DFT results

## AuHgPb8 [C222], +1.5% biaxial strain in the (010) plane
vdW-DF-cx results
remark: doubtful
density of states at the Fermi level: 0.456 states/eV per atom

## ReWS2Se2 [P-6m2]
PBE+D3(BJ) results
density of states at the Fermi level: 0.406 states/eV per atom

## Ti3Zn [Pm-3m], on the lattice of Ti3Ag
LDA results
density of states at the Fermi level: 0.979 states/eV per atom
mean Fermi velocity: 1.959 10⁵ m/s

## SiGe [P6_3/mmc]
PBE results
density of states at the Fermi level: 0.353 states/eV per atom
mean Fermi velocity: 11.29 10⁵ m/s

## Ti2Se2STe [P3m1], at 2 GPa
r²SCAN+rVV10 results
density of states at the Fermi level: 0.471 states/eV per atom

## RePdAgIn [F-43m]
r²SCAN results
density of states at the Fermi level: 0.337 states/eV per atom
mean Fermi velocity: 6.698 10⁵ m/s
spin polarisation near the Fermi level: 27.57 %
largest spin moment on one atom: 2.081 μB

## Ba2TiNbO6 [P4/mmm], -2% uniaxial strain along [100]
vdW-DF-cx results
density of states at the Fermi level: 0.195 states/eV per atom
energy relative to the unstrained cell: 5.035 meV/atom
uniaxial stress, positive in tension: -6.434 GPa

## TiSSe [C2/m]
PBE results
density of states at the Fermi level: 0.206 states/eV per atom

## MnFePt6 [P4/mmm], +0.5% biaxial strain in the (100) plane
PBEsol results
remark: doubtful
density of states at the Fermi level: 0.765 states/eV per atom
spin polarisation near the Fermi level: -0.57 %

## NbSn2S3Se3 [P3m1], -4.5% biaxial strain in the (0001) plane, other dimensions held
PBE+D3(BJ) results
density of states at the Fermi level: 0.243 states/eV per atom
energy relative to the unstrained cell: 52.36 meV/atom
mean in-plane stress, positive in tension: -8.973 GPa

## NbCo2 [P-3m1], on the lattice of VCo2
PBEsol results
density of states at the Fermi level: 1.354 states/eV per atom
mean Fermi velocity: 2.893 10⁵ m/s
spin polarisation near the Fermi level: -38.22 %
largest spin moment on one atom: 0.961 μB

## MoN [P63/mmc]
r²SCAN results
density of states at the Fermi level: 0.340 states/eV per atom

## TaNbN2 [P-6m2], at 3 GPa
revPBE results
density of states at the Fermi level: 0.181 states/eV per atom
mean Fermi velocity: 4.686 10⁵ m/s

## PtNi2GaAl2 [Cmmm]
r²SCAN results
density of states at the Fermi level: 0.362 states/eV per atom

## PdPtGeSi [Pm], -3% biaxial strain in the (100) plane
PBE results
density of states at the Fermi level: 0.250 states/eV per atom
energy relative to the unstrained cell: 18.86 meV/atom
mean in-plane stress, positive in tension: -6.575 GPa

## WMoN2 [Pmm2], +4.5% biaxial strain in the (010) plane, other dimensions held
PBEsol results
density of states at the Fermi level: 0.620 states/eV per atom
mean Fermi velocity: 4.518 10⁵ m/s

## Hg3S2Se [P-3m1]
r²SCAN+rVV10 results
remark: doubtful
density of states at the Fermi level: 0.412 states/eV per atom

## HfAlN [Pmn2_1]
PBEsol results
density of states at the Fermi level: 0.323 states/eV per atom

## InBSbAs [Pmm2]
revPBE results
density of states at the Fermi level: 0.516 states/eV per atom
mean Fermi velocity: 5.968 10⁵ m/s

## fcc tin
PBE+rVV10L results
density of states at the Fermi level: 0.545 states/eV per atom
mean Fermi velocity: 14.77 10⁵ m/s
shear modulus (Hill average): 5.76 GPa
Young's modulus (Hill average): 16.64 GPa
elastic constant C11: 50.85 GPa
elastic constant C12: 49.96 GPa
measured: Sn (I41/amd): shear modulus 19 GPa (single crystal), Young's modulus 49.9 GPa (cast)

## Cu3CoNi2P3 [Amm2]
vdW-DF-C09 results
density of states at the Fermi level: 0.502 states/eV per atom

## BiInSb2Te6 [R3m], at 1 GPa
LDA results
density of states at the Fermi level: 0.032 states/eV per atom

## gallium sesquisulfide [R-3c], on the lattice of In2S3
PBEsol results
density of states at the Fermi level: 0.021 states/eV per atom

## WTiCN [P-3m1], +1.5% biaxial strain in the (0001) plane
PBEsol results
density of states at the Fermi level: 0.664 states/eV per atom
energy relative to the unstrained cell: 6.838 meV/atom
mean in-plane stress, positive in tension: 7.228 GPa

## CdCu3O4 [Pm], +3.6% biaxial strain in the (001) plane
r²SCAN results
density of states at the Fermi level: 0.617 states/eV per atom

## MoP [P63/mmc], +3% uniaxial strain along [1-100]
PBE results
remark: doubtful
density of states at the Fermi level: 0.489 states/eV per atom

## NbPtS4 [P2/m]
rev-vdW-DF2 results
density of states at the Fermi level: 0.661 states/eV per atom

## vanadium mononitride [P-6m2], on the lattice of TaN
PBE results
density of states at the Fermi level: 0.146 states/eV per atom

## fluorite-type nickel disilicide
r²SCAN results
density of states at the Fermi level: 0.269 states/eV per atom
mean Fermi velocity: 6.640 10⁵ m/s

## Mn6AuGaC2 [P4/mmm], +1% biaxial strain in the (100) plane, other dimensions held
optB88-vdW results
density of states at the Fermi level: 0.641 states/eV per atom
spin polarisation near the Fermi level: -56.27 %
largest spin moment on one atom: 3.015 μB

## CaGa5 [F-43m], at 2 GPa
r²SCAN+D3(BJ) results
density of states at the Fermi level: 0.565 states/eV per atom

## Ta3NbC4 [Pm-3m]
PBEsol results
density of states at the Fermi level: 0.350 states/eV per atom